DFT results

With PBEsol, we obtain for scheelite-type lutetium orthovanadate (applied [100]–[001] shear of +4.5%) a total (electronic + ionic) dielectric constant of 17.

With optB88-vdW, we obtain for TiP2O6F2 (P-3m1) (-1.5% biaxial strain in the (0001) plane) (remark: doubtful: it relaxed to a cell whose proportions differ from the given one's by over 8%) a strain energy of 4.597 meV atom⁻¹ and an average of the two in-plane principal stresses (tension taken as positive) of -3.680 GPa.

Calculations on rhombohedral Sc₂TeSe (R3̄m, no. 166) with PBEsol (remark: without LO-TO splitting) yield a highest Γ-point phonon frequency of 257 1/cm.

With PBEsol, we obtain for monoclinic Ta₂SiGe (P2/m, no. 10) an average nearest-neighbor distance at the 12-coordinate Ta site of 2.860 Å.

Calculations on ZrPtNi4 (F-43m) (at 7.5 GPa) with HSE03 (remark: without LO-TO splitting) yield a highest Γ-point phonon frequency of 397 1/cm.

Calculations on Zn2SSe (R3m) with RS-DDH yield a computed lowest direct band-gap energy E_dir of 2.631 eV.

With HSE06, we obtain for SrHfO3 (R-3) a computed bandgap energy of 6.2 eV. When SrHfO3 (cubic perovskite, Pm-3m) is measured, the band gap is 6.1 eV.

Calculations on tetragonal TaGeP (P4/nmm, no. 129) with PBEsol yield a density of electronic states g(E) within roughly 0.2 eV on either side of the Fermi level of 0.232 states/eV per atom.